parallel-stacked bilayer MoSe$_{2}$ at the midpoint of the sliding path from AbA BcB to AbA CaC, at 2 GPa vertical pressure, sites listed from the bottom up, capitals for anions by rev-vdW-DF2 (remark: not checked against measurements; sensitive to the choice of valence shells) -> H − H(AbA BcB) 30.85 meV per unit cell, interlayer spacing d (between the facing atomic planes) 3.058 Å